Simulation summary

| compound | space group | system | functional | remark | ²⁷Al isotropic hyperfine coupling constant [MHz] | ²⁷Al dipolar hyperfine coupling b (A_∥ = a_iso + 2b) [MHz] |
|---|---|---|---|---|---|---|
| sapphire (alumina) | - | Ga–Mg complex (Ga_Al–Mg_Al), charge +2, spin 3/2, about C1 symmetry, nucleus: Al with 6 O at 1.83 to 2.00 Å, 2.0 Å from the atom with the most spin | HSE06 | the isotropic part lacks core polarization | -13.3 | -0.04 |
| wurtzite AlN | P63mc | Si on Al's site next to Zr on Al's site, charge +1, spin 1/2, about C1 symmetry, nucleus: Al with 4 N at 1.88 to 1.90 Å, 3.28 Å from the atom with the most spin | r²SCAN on HSE06 geometries | the isotropic part lacks core polarization | 9.22 | 1.05 |